CS2 (Cmce), pressure: 0.5 GPa by HSE06+D3 (remark: doubtful) → average electron effective mass 1.12 m_e
B8 MgTe, +1% [1-100] uniaxial strain, lateral dimensions fixed by HSE06 → average electron effective mass 0.27 m_e
normal spinel Mg2SnO4 (Fd-3m) by mTASK → average electron effective mass 0.36 m_e
Al4ZrTi2O12 (R-3), +3% [11-20] uniaxial strain by r2SCAN → average electron effective mass 2.66 m_e
Nb2Co2SiGe (P-4m2), +1.2% [001] uniaxial strain by r2SCAN (remark: doubtful) → average electron effective mass 0.27 m_e
C4H16Cl6N2Pt (Immm), -2.4% [100] uniaxial strain, lateral dimensions fixed by r2SCAN+rVV10 (remark: doubtful) → average electron effective mass 1.47 m_e
ScGa3C3 (P63/mmc) by PBEsol → average electron effective mass 0.50 m_e
MgSb2O6 (P-42_1m) by HLE17 → average electron effective mass 0.24 m_e
C5FeO5 (C2/c), biaxial ε_∥ = +1%, (001) plane by HSE06+D3 → average electron effective mass 3.51 m_e
CsKLaBiS4 (P2/m) by r2SCAN+D3(BJ) (remark: doubtful) → average electron effective mass 0.47 m_e
K2PdHg2Cl8 (C2/m) by r2SCAN+rVV10 (remark: doubtful) → average electron effective mass 1.65 m_e
C8H6N2O2Se4 (P-1), biaxially strained by +1.6% in the (100) plane, cell otherwise fixed by HSE06+D3(BJ) (remark: doubtful) → average electron effective mass 0.81 m_e
CO2 (P4_2/mnm), pressure: 1.5 GPa by LDA → average electron effective mass 0.80 m_e
C20H17ClN2O4 (P1), pressure: 4 GPa by HSE06+D3 (remark: doubtful) → average electron effective mass 4.02 m_e
33R-SiC, biaxial ε_∥ = -2.4%, (10-10) plane by PBEsol (remark: doubtful: the result may have an error that comes from the set-up or the analysis) → average electron effective mass 0.43 m_e [measured: unstrained SiC (phase not stated): electron mass = 0.6 m_e]
Zn2LaBiO6 (R-3), sheared by +1.8% between the [11-20] and [1-100] axes by PBEsol → average electron effective mass 0.46 m_e